Simulation summary

| Compound | Case | Method | Remark | Result |
|---|---|---|---|---|
| ZnSe | Se interstitial (Se_i), charge 0 | r2SCAN meta-GGA | - | Bader charge of Se (mean over 2 atoms 1.2 Å from the defect's centre) -0.47 e; Bader charge of Zn (mean over 2 atoms 2.6 Å from the defect's centre) 0.82 e; Bader charge of Zn (mean over 2 atoms 3.0 Å from the defect's centre) 0.78 e; Bader charge of Se (mean over 2 atoms 3.8 Å from the defect's centre) -0.78 e; Bader charge of Se (mean over 2 atoms 4.1 Å from the defect's centre) -0.79 e; Bader charge of Se (mean over 4 atoms 4.2 Å from the defect's centre) -0.79 e |
| clean (001) face of TiSi2 in the C54 structure | Se atom (bonded to 2 H, and to Ti of the surface) of intact adsorbed H2Se, coverage 0.64 per nm² | r2SCAN on r2SCAN+rVV10 geometries | the thin slab distorts; the surface is metastable, as it has a lower form; at best metastable, as a reacted form is lower | Bader charge of Se (ground state) 0.09 e; Bader charge of Se (with the core hole, counting its charge) 0.04 e; adsorbate's gain of Bader electrons with the core hole (which overstates the charge transfer) 0.77 |